Computed values

SnBi3Sb6 (space group P1)
functional: r2SCAN+rVV10
net magnetic moment μ: 0.00 μ_B/atom

palladium(IV) oxide (space group Fd-3m), temperature: 300, carriers: electrons, doping: 19
functional: r2SCAN's bands with HSE06's correction to the gap (with spin-orbit coupling)
computed energy gap including spin-orbit interaction: 3.20 eV

zincblende boron monoarsenide
functional: harmonic phonons in HSE06 (as a correction to r2SCAN's)
average phonon frequency (HSE06): 450 cm-1
E_ZPE from HSE06 phonons: 83.8 meV atom⁻¹
lowest phonon frequency at zone-boundary wavevectors that double the primitive cell (HSE06, imaginary taken as negative): 145 cm-1
phonon ω_max (HSE06): 752 cm-1

Ba3La2Ge2Se4 (space group R-3m)
functional: r2SCAN+rVV10, from the optical spectrum
plasma frequency ωp of the free electrons: 2.02 eV

Nd2Mn2O7 (space group Cmc2_1)
functional: r2SCAN+U
average volume per atom: 11.6 Å3/atom

CrTaO4 (space group P2/m)
functional: r2SCAN+U
net magnetic moment μ: 0.00 μ_B/atom

Pb4MgSeS4 (space group I4/m)
functional: r2SCAN
remark: without LO-TO splitting
maximum zone-center phonon frequency (no LO-TO splitting): 229 cm-1

HgCdAs2P2 (space group C222)
functional: r2SCAN+rVV10 with the gap of HSE06, with independent particles
film k at 365 nm: 2.61
real part of the film's complex refractive index at 365 nm: 3.75

RbInSn3Ge2 (space group Cmc2_1)
functional: r2SCAN
crystal density: 5.50 g/cc
decomposition energy ΔEd (compound minus competing phases): 39 meV atom⁻¹
atomization energy per atom: 3.10 eV/atom

Sc2Mo2C3 (space group C2/m)
functional: r2SCAN
crystal density: 5.79 g/cc
decomposition energy ΔEd (compound minus competing phases): -65 meV atom⁻¹
atomization energy per atom: 6.55 eV/atom
DOS(EF): 0.32 per eV per atom

Th6AsS4 (space group C2/m)
functional: r2SCAN
lowest plasma energy ħω_p over all polarisations: 2.27 eV
ratio of the two largest principal plasma energies (smaller/larger): 0.69
integrated solar absorptance A_sol of an optically flat surface: 36 %
visible light transmittance of a film 10 nm thick: 45 %
Q_LSP (−ε′/ε″) at 633 nm: 1.00
633 nm reflectivity: 68 %

TcRh (space group Pmma)
functional: r2SCAN
average volume per atom: 13.8 Å3/atom